Computed values

compound & case & functional & remark & enthalpy of mixing from the two-dimensional end members TaS$_2$ and NbS$_2$ of the same structure type [meV atom⁻¹] \\
\hline
tantalum niobium sulfide (TaNb$_3$S$_8$) & ultrathin sheet & LDA & doubtful: it includes the strain energy of another functional's geometry & -1.247 \\
tantalum niobium sulfide (TaNbS$_4$) & ultrathin sheet & PBEsol & doubtful: the cell and its end members may not have kept one structure & -2.372 \\